Calculated properties

[r²SCAN] HfRuP in P-62m: magnetic moment per atom = 0.00 Bohr magnetons per atom
[r2SCAN+rVV10] trigonal Cd2RaP2 in P-3m1: magnetic moment per atom = 0.00 Bohr magnetons per atom
[r²SCAN] monoclinic IrCoV in P21/m: magnetic moment per atom = 0.24 Bohr magnetons per atom
[r²SCAN] rhombohedral IrMn3Hf2 in R-3m (remark: the magnetic order is undecided): magnetic moment per atom = 0.00 Bohr magnetons per atom
[r²SCAN] tetragonal Al3Cr in I4/mmm: magnetic moment per atom = 0.00 Bohr magnetons per atom
[r²SCAN] K2SiN2 in Ibam: magnetic moment per atom = 0.00 Bohr magnetons per atom
[r²SCAN] Na2MnO3 in C2/m: magnetic moment per atom = 0.00 Bohr magnetons per atom
[HSE] Ti3B3N in Cmcm: magnetic moment per atom = 0.00 Bohr magnetons per atom
[r²SCAN] Pd6Au5Ge in Immm: magnetic moment per atom = 0.00 Bohr magnetons per atom
[r²SCAN] Heusler SnPd2Sc in Fm-3m: magnetic moment per atom = 0.00 Bohr magnetons per atom
[r²SCAN] Nb2Pt3 in Immm: magnetic moment per atom = 0.00 Bohr magnetons per atom
[HSE] Ca2V2O7 in P-1: magnetic moment per atom = 0.00 Bohr magnetons per atom